compound & space group & case & functional & remark & result \\
\hline
In dangling-bond defect (two In–As back bonds, one In–O) in the interfacial region of HfO2 on In-terminated InAs(001) & - & 0.3 Å into the InAs from interface 1, the upper cation-terminated (001) face of InAs against HfO2, total charge 0, reaction: among the atoms of In• + HF, a step that breaks As-In and F-H and forms As-H & HISS + transition-state theory with a kT/h prefactor & one path at one site in one model; a more direct path may be much lower; not checked against measurements & log10(k_reverse [s⁻¹]) at 125 °C, incl. ZPE 2.0; log10(k_reverse [s⁻¹]) at 400 °C, incl. ZPE 6.7 \\
amorphous In-Ga-Zn oxide (In:Ga:Zn = 3:2:1) & - & Ga atom (bonded to 5 O; 3.42 Å from the defect) at interstitial H (charge -1; as H on metal; nearest metals In at 1.8 Å, Ga at 2.5 Å, Zn at 2.7 Å, In at 3.0 Å and Ga at 3.1 Å) & HSE06 on r2SCAN geometries & such values missed their lab check; a learned potential made the glass; usually not the lowest form at this charge; the sign means little, as η is near 1 & ⁷¹Ga NMR quadrupolar coupling parameter C_Q -30.4 MHz \\
B in place of one Al atom 5.7 Å below the Al-terminated NiAl(100) surface & - & - & rev-vdW-DF2 & this method missed its lab check on pure metals; the clean slab may be magnetic & formation energy of substitutional B at the Al site relative to BH3(g) − 3/2 H2(g) and Al(s) 1.06 eV \\
monoclinic zirconia & #14 & substitutional Nb on the Zr site neighboring substitutional Ge on the Zr site, charge 0, spin 1/2, about C1 symmetry & DD-PBE0 on HSE06 geometries & this charge is never the stable one & net spin magnetization summed over all Ge sites 0.47 electrons; net spin magnetization summed over all Nb sites 0.01 electrons; net spin magnetization summed over all O sites 0.46 electrons; net spin magnetization summed over all Zr sites 0.05 electrons \\
bare Ta(110) & - & Cl atom (in Cl3W; bonded to W, and to 3 Ta of the surface; one of 3 alike) of the adsorbed product of the step WCl4* → WCl3* + Cl* (earlier: WCl5 dissociates at its bond to Cl), coverage 0.81 per nm² & PBEsol ΔSCF on r2SCAN+rVV10 geometries & its lab check passed, but had no case like this; the product may have lower forms & E_B(Cl 2p3/2) (E_F = 0, calibrated to one experimental line) 200.14 eV \\
amorphous In-Ga-Zn oxide (In:Ga:Zn = 1:3:6) & - & Zn atom (bonded to 4 O; 3.59 Å from the defect) at interstitial H (charge -1; as a hydroxyl; nearest metals Zn at 2.4 Å, Ga at 2.4 Å, Ga at 2.6 Å, Ga at 2.8 Å and Zn at 3.1 Å) & HSE06 on r2SCAN geometries & such values missed their lab check; a learned potential made the glass; metals trap two of the electrons, and in HSE06 such forms are almost never as stable as charge +1 & QCC C_Q for Zn-67 -18.5 MHz \\
amorphous InGaZnO4 & - & Ga atom (bonded to 5 O; 3.42 Å from the defect) at an O vacancy (charge +2; the missing O was bonded to 3 In; nearest metals In at 2.1 Å, In at 2.2 Å, In at 2.4 Å, Ga at 3.2 Å and In at 3.3 Å) & LAK on r2SCAN geometries & such values missed their lab check; a learned potential made the glass & ⁷¹Ga NMR quadrupolar coupling parameter C_Q -21.1 MHz \\
hydroxylated (101) face of α-cristobalite SiO2 with 4.9 OH nm⁻² present as single silanols & - & band of the O-H stretch of OH bonded to Hf (the highest in wavenumber of 3 such; one mode per cell) at the reacting site before the step Hf-O-H* + SiMe3(NMe2) → Hf-O-SiMe3* + HNMe2 (earlier: HfCl4 binds at O-H and loses Cl as HCl, then H2O replaces the grafted group's Cl with OH, releasing HCl (three times)), 1.6 nm² cell & PBEsol & - & average interatomic distance in the bonds that stretch 0.964 Å \\
zinc-blende GaP & F-43m & Cu on Ga's site, charge 0, spin 1, about C3v symmetry, nucleus: P with 1 Cu at 2.31 Å and 3 Ga at 2.34 to 2.37 Å, 2.31 Å from the atom with the most spin, mean of 3 alike & HSE06 & sensitive to the k-mesh & ∫(ρ↑ − ρ↓) dV over the atom's Voronoi cell 0.262 electrons; s-projected spin magnetization within the atom's PAW sphere 0.012 electrons; p-orbital spin population in the atom's PAW sphere 0.155 electrons; d-orbital spin population in the atom's PAW sphere 0.001 electrons \\
tetragonal magnesium fluoride & - & Ni interstitial & HSE06 & a lower state may be missing; this method missed its lab check on levels & zero-phonon line for hole capture in charge state +1 5.09 eV; reorganization energy for hole capture by the q = +1 defect 2.26 eV; average vibrational quantum for hole capture by a center of charge +1 50 meV; lower bound on the electron–phonon coupling strength (Huang–Rhys S) for hole capture at defect charge +1 44.8; classical barrier ΔE_b for non-radiative hole capture in the +1 charge state 0.89 eV; photoluminescence peak energy for radiative recombination of a valence-band hole with the defect in charge state +1 2.83 eV \\
monoclinic HfO2(-111), hydroxylated with 2.3 nm⁻² terminal OH, 2.3 nm⁻² bridging OH and 2.3 nm⁻² H2O & - & reaction O-H* + AlMe3 → O-AlMe2* + CH4 (first ligand exchange), 1.31 nm² cell & HSE06-D3(BJ)//r2SCAN+rVV10 & not checked against measurements & E_rxn (separated products vs. separated reactants) -3.10 eV; ΔE_rxn from the separated reactants to the separated products, at the most favourable site found -3.26 eV; energy change from separated reactants to products still adsorbed on the surface -3.41 eV; E_des of the gaseous product 0.31 eV \\
m-phase ZrO2 (P21/c) containing strontium at 6.25% and tantalum at 12.5% of all cations & - & stress-free, one quasi-random Zr26Ta4Sr2O64 cell & r2SCAN+rVV10 & - & density 6.336 g/cm³; effective frequency of the polar lattice vibrations 333 cm⁻¹ \\
Nb & Im-3m & in shear on (112) along [11-1], other stresses relaxed & RPBE & past the first instability in r2SCAN & Cauchy shear stress τ under 31.5% shear deformation 11.9 GPa; Cauchy shear stress τ under 35% shear deformation 12.7 GPa; Cauchy shear stress τ under 38.5% shear deformation 13.2 GPa; Cauchy shear stress τ under 42% shear deformation 13.2 GPa; Cauchy shear stress τ under 42.9% shear deformation 13.2 GPa; Cauchy shear stress τ under 43.8% shear deformation 11.8 GPa \\
Si(100)-p(2×2) (clean, buckled dimers) & - & C atom (bonded to 3 H and C; one of 4 alike) of intact adsorbed SiH3(NiPr2), coverage 0.85 per nm² & r2SCAN ΔSCF on r2SCAN+rVV10 geometries & not checked against measurements; at best metastable, as a reacted form is lower & C 1s core-level shift with respect to C bound to 3 H and another C in gaseous SiH3(NiPr2) -0.38 eV \\
Ta(NMe2)5 adsorbed on bare GaN(10-10) & - & coverage 0.55 per nm², intact & rev-vdW-DF2//r2SCAN+rVV10 & not checked against measurements; at best metastable, as a reacted form is lower in r2SCAN+rVV10 & adsorption energy (negative if bound) -1.90 eV \\
rocksalt MgO with 1 substitutional Ti_Mg and 1 V_Mg per 16 f.u. & - & lowest arrangement found, stress-free, space group I4/mmm & r2SCAN+rVV10 & not checked against measurements & relative contribution of O orbitals to the VB edge 0.96; Ti weight at the conduction band minimum (CBM) 0.86; O weight at the conduction band minimum (CBM) 0.13 \\
polar orthorhombic (Pca21) ZrO2 with Al on 6.25% of the cation sites and Ta on 6.25% of the cation sites & - & (001) film at 0% biaxial strain, one quasi-random Zr28Al2Ta2O64 cell, lowest unconstrained path found for polarization reversal in 32 formula units & r2SCAN+rVV10 & - & volume per cation at the transition state 33.55 Å³; calculated VBM–CBM gap (at the transition state) 4.31 eV \\
4H-silicon carbide & - & substitutional P on the Si site neighboring C on the Si site, in its lowest form at each charge & HSE06 & not checked against measurements & defect level E(+1/-1) − E_v, hydrostatic strain with ΔV/V₀ = -1.5% 3.028 eV; defect level E(+1/-1) − E_v, hydrostatic strain with ΔV/V₀ = +1.5% 2.906 eV; defect level E(+1/-1) − E_v, (001) biaxial strain of +2% 2.639 eV; thermodynamic transition level (+1/-1) relative to the valence band maximum, uniaxial stress along [100] giving -1% strain, energetically preferred orientation 2.888 eV; thermodynamic transition level (+1/-1) relative to the valence band maximum, uniaxial stress along [100] giving +1% strain, energetically preferred orientation 2.849 eV \\
reactant complex of the gas-phase ligand exchange MoO2(acac)2 + Al(CH3)3 → MoO2(acac)(CH3) + Al(acac)(CH3)2 & - & singlet; acac: acetylacetonate & ωB97X-V & - & Mo–O distance (bond broken in the reaction) 1.96 Å; Mayer bond order (MBO) of the Mo–O bond cleaved during the reaction 1.09; Al–C distance (bond broken in the reaction) 1.99 Å; Mayer bond order (MBO) of the Al–C bond cleaved during the reaction 1.01; Mo-C internuclear distance for the bond formed in going from reactants to products 4.10 Å; Mayer bond order for the molybdenum–carbon bond established in the course of the reaction 0.00 \\
Mg/Mo co-doped orthorhombic Pbcn HfO2 with 6.25% Mg and 6.25% Mo on the cation sites & - & stress-free, one quasi-random Hf28Mg2Mo2O64 cell & r2SCAN+rVV10 & - & effective coordination number around O 2.8; average bond length of O 2.055 Å \\
an extra B atom in amorphous TiSi & - & mean over cells, no tunneling & r2SCAN + harmonic transition-state theory & not checked against measurements; the chain of hops may not join up in DFT; for H in metallic glasses such barriers are mostly above the measured ones; a learned potential made the glass; may be off by several orders of magnitude & log10 diff. coeff. (m²/s) at 25 °C -42.8; log10 diff. coeff. (m²/s) at 100 °C -35.5; log10 diff. coeff. (m²/s) at 400 °C -22.6 \\
non-crystalline In–Ga–Zn oxide with [In]:[Ga]:[Zn] = 1:1:4 & - & O atom (bonded to 1 In and 3 Zn; 3.94 Å from the defect) at interstitial H (charge +1; as a hydroxyl; nearest metals Zn at 2.4 Å, Zn at 2.5 Å, Zn at 2.5 Å, Zn at 2.7 Å and In at 3.2 Å) & LAK on r2SCAN geometries & such values missed their lab check; a learned potential made the glass & ¹⁷O quadrupolar coupling constant C_Q -3.17 MHz \\
TiN(111) with NH adsorbed at 100% of the lattice positions that the next N atoms would occupy & - & F atom (bonded to Ti of the surface; one of 2 alike) of reacted ClF3 (split into ClF2 (on Ti) and F (on Ti)), coverage 1.08 per nm² & r2SCAN ΔSCF on r2SCAN+rVV10 geometries & not checked against measurements; an idealized termination; other products may be lower & ΔE_B(F 1s) + Φ(adsorbate-free surface), relative to the average over 3 F bonded to Cl in gaseous ClF3 -6.55 eV; initial-state part of the F 1s shift (relative to F bonded to Cl in gaseous ClF3, a mean over 3 such atoms, after adding the adsorbate-free surface's work function) -4.42 eV; final-state (screening) part of the F 1s shift (relative to F bonded to Cl in gaseous ClF3, a mean over 3 such atoms, after adding the adsorbate-free surface's work function) -2.13 eV \\
Si–H bond scission by HF2⁻(aq) in the SiGe model cluster SiH(GeH3)(OH)–H & - & 3 further explicit waters, etchant at 1 mol/L, associative path & PBE0-D3(BJ)/SMD//B3LYP-D4 & this method missed its lab check; the change with temperature is unreliable & log10 of the per-bond transition state theory rate in s⁻¹ at 80 °C in 1 M etchant 2.6 \\
non-crystalline In–Ga–Zn oxide with [In]:[Ga]:[Zn] = 5:1:6 & - & O atom (bonded to 2 In and 2 Zn; 2.88 Å from the defect) at an O vacancy with one H 2.6 Å away (charge -1; as H on metal; the missing O was bonded to 2 In and 2 Zn; the metals nearest to the vacant site are In at 1.6 Å, In at 1.9 Å, Zn at 2.6 Å, Zn at 2.7 Å and Zn at 2.9 Å) & r2SCAN & not checked against measurements; a learned potential made the glass; it may ionize in a larger cell; metals trap two of the electrons, and in HSE06 such forms are almost never as stable as charge +1; without the cell's charged background, about 0.2 eV higher per unit of positive charge; with the core hole its sign may differ & ΔE_B(O 1s, initial state) with respect to the pristine-film O average 0.31 eV; initial-state O 1s core-level binding energy shift relative to the same atom in the defect-free structure -0.10 eV \\
molybdenum mononitride & #62 & C interstitial, another low site, C takes a site of N and pushes that atom out, C next to 6 Mo, host N displaced off the lattice sites, 0.07 Å from the nearest ideal N site & r2SCAN & - & C vibrational energy ħω (lowest of three modes, frozen host lattice) 67 meV; second-lowest of the three local vibrational mode energies of C (host atoms fixed) 77 meV; highest C vibrational frequency ħω in the rigid-lattice approximation 88 meV \\
reaction CoCp(CO)2* → Co(cyclo[CCHCHCHCH])(CO)2* + H* on Co/Si-terminated CoSi(100) precovered with 14.1 Si per nm² & - & 1.56 nm² cell & r2SCAN+rVV10//rev-vdW-DF2 & the same calculation in rev-vdW-DF2 missed its lab check on clean surfaces' barriers; the surface itself rearranges; the barrier may be too high, as the path starts above the reactants' lowest state; the slab's lower magnetic state isn't used & intrinsic activation energy of the surface step, from the adsorbed reactant 1.46 eV \\
the gas-phase dissociative ionization e⁻ + Cr(C2H4)(CO)4 → Cr(C2H4)(CO)3⁺ + CO + 2 e⁻ & - & - & ωB97M-V//ωB97X-D3(BJ) & not checked against measurements; far from the other functionals; a ground state's spin is unsure & thermochemical threshold at 0 K 7.39 eV \\
layered hexagonal (held flat) AlN with Mg on 16.7% of the cation sites and Si on 16.7% of the cation sites & - & clamped to the wurtzite phase's (0001) plane at -1% biaxial strain, one quasi-random Al32Mg8Si8N48 cell & r2SCAN & the same calculation in HSE06 missed its lab check & calculated VBM–CBM gap (counting any defect levels) 3.57 eV \\
bare W(100) & - & one impact of a neutral 15 eV He atom, incident along the normal, on a line that passes 1.18 Å from W at the top and 1.37 Å from W 1.5 Å below the top, slab at 0 K & r2SCAN molecular dynamics & one trajectory, not a mean & kinetic energy of the remaining atoms at the end of the simulation (621 fs) 2.59 eV; net potential energy gained by the end of the 621 fs simulation 9.09 eV; energy dissipated by the damping representing the surrounding solid by the end of the 621 fs run 3.44 eV \\
ZrSiO4 & I41/amd & N on O's site next to a vacancy of O, charge -1 & r2SCAN & such values missed their lab check & ΔE_B(O 1s) relative to the perfect crystal (initial state, mean of 2 atoms 3.8 Å from the defect centre) -0.43 eV; initial-state O 1s ΔBE referenced to the defect-free host (1 atom, distance to defect center 4.0 Å, algebraic minimum over 2 nonequivalent sites at that distance) -0.44 eV; initial-state chemical shift of the oxygen 1s binding energy, referenced to the perfect lattice, for the atom with the higher value of 2 distinct kinds lying 4.0 Å from the centre of the defect -0.33 eV \\
amorphous In-Zn-O with In:Zn = 1:1 & - & O atom (neighbours Zn at 1.95 Å (which has 4 O), In at 2.07 Å (5 O), In at 2.13 Å (5 O); 3.56 Å from the defect) at an O vacancy (charge 0; the missing O was bonded to 1 In and 3 Zn; nearest metals In at 1.5 Å, Zn at 1.9 Å, Zn at 2.2 Å, Zn at 2.9 Å and Zn at 3.3 Å), 1 eV broadening, energy scale calibrated to ZnO's measured peak & LAK with a full core hole on r2SCAN geometries & not checked against measurements; a learned potential made the glass & peak absorption cross section at the oxygen K edge (1st peak out of 3) 0.85 Mb; O K-edge XANES peak height (absolute cross section, 2nd of 3 peaks) 0.65 Mb; peak absorption cross section σ_peak at the oxygen K edge (3rd peak out of 3) 0.47 Mb \\